Simulation summary

crystal & symmetry & system & functional & γ$_{avg}$ [J m⁻²] & tensile surface stress averaged over both faces and all in-plane directions [N/m] \\
\hline
(101) MgCdSi$_2$As$_4$ surface & I$\bar{4}$ & outermost layer a half layer of Cd, subsurface As & r2SCAN & 0.91 & 0.9 \\